DFT results

According to r2SCAN meta-GGA, tetragonal InCo<sub>2</sub>Hf<sub>2</sub> (space group P4/mbm) has a length of lattice vector a of 7.179 Å, a lattice parameter c of 3.189 Å, a ρ<sub>calc</sub> of 11.91 g cm⁻³, an average nearest-neighbour interatomic distance of 2.675 Å and a minimum distance between any two atoms of 2.634 Å. At the PBEsol+DMFT level, Al-site As (As<sub>Al</sub>) in normal spinel Al<sub>2</sub>NiO<sub>4</sub> (with 6.25% arsenic) shows a maximum long-time d-shell magnetic moment in the paramagnetic phase of 1.922 μB and an instantaneous d-shell moment (maximum over sites) of 1.945 μB. According to r2SCAN meta-GGA, Ba substituting for Sr in Sr3ScCrO6 (space group R-3c) (8.33% Ba) (remark: not the ground state) has a cell spin magnetic moment of 12 μB and a largest local magnetic moment (spin contribution) of 2.497 μB. At the DFT (PBEsol) level, a (110) film of TaNbSi (about 9 Å thick ({112} on the underlying tetragonal axes), with Zr for the outermost Ta) shows a vacuum work function of 3.56 eV. According to r2SCAN meta-GGA, the (001) surface of La2Sb (space group Pnma) (21.0 Å film) has an average nearest-neighbour interatomic distance of 3.299 Å, a film thickness (nucleus to nucleus) of 19.91 Å and a minimum distance between any two atoms of 3.156 Å. At the DFT (PBEsol) level, a neutral vacant Mg site (Va<sub>Mg</sub>) in tetragonal In<sub>2</sub>Mg (space group I4/mmm) (27-atom supercell) shows a DOS within ~0.4 eV of E<sub>F</sub> of 0.437 states/eV per atom. At the DFT (PBEsol) level, the (101) surface of Ag4SnSb (space group P4/mmm) (13.6 Å film) shows a vacuum work function of 4.42 eV. At the HISS level, the (001) surface of CsBH4 (space group F-43m) (10.8 Å film) shows an electron affinity of 0.61 eV.